Simulation summary

We ran r2SCAN on TlAlK2I6 [R3] and found that its density is 4.123 g/cm³, its mean distance to the nearest neighbour is 2.997 Å, its lattice constant a is 8.470 Å, its lattice constant c is 20.83 Å and its mean distance from the Al site to its 6 nearest neighbours is 2.790 Å.
When γ-indium(II) selenide (under uniaxial strain of -3% in the [1-100] direction, other dimensions fixed) is calculated with r2SCAN, the theoretical smallest direct gap is 1.125 eV. In the lab, unstrained InSe (rhombohedral, R3m) shows a smallest direct gap of 1.35 eV.